| Crystal | System | Functional | Result |
|---|---|---|---|
| gaseous NbBr2 | name: niobium dibromide | ωB97M-V//ωB97X-D3(BJ) | Nb 4d share of the orbital emptied by vertical ionization 51 %; Nb 5s share of the orbital emptied by vertical ionization 39 %; Br 4p share of the orbital emptied by vertical ionization 6 %; share of the orbital emptied by vertical ionization that lies outside the free atoms' occupied shells 4 %; root-mean-square radius of the orbital emptied by vertical ionization 1.6 Å |
| gaseous Nb(O)H2 | name: dihydridooxoniobium | ωB97M-V//ωB97X-D3(BJ) | Nb 4d share of the orbital emptied by vertical ionization 78 %; Nb 5s share of the orbital emptied by vertical ionization 14 %; share of the orbital emptied by vertical ionization that lies outside the free atoms' occupied shells 5 %; root-mean-square radius of the orbital emptied by vertical ionization 1.4 Å |